Computed values

Formula & Symmetry & Theory & Remark & Formation energy [eV/atom] \\
\hline
Al$_2$AuAg$_7$Sb & Cm, no. 8 & HSE06 & doubtful: it includes the strain energy of another functional's geometry & -0.1 \\